Calculations on interstitial O in 3C-carborundum (in the lowest form on its migration path) with DFT-r2SCAN (remark: depends on the cell's size; not checked against measurements) yield a minimum principal component of the elastic dipole tensor for q = 0 (positive = expansive) of 2.5 eV, a second-largest principal component of the elastic dipole tensor for charge state 0 (positive if the defect expands the lattice) of 5.6 eV and a largest principal value of the elastic dipole tensor in charge state 0 (positive for lattice expansion) of 35.7 eV.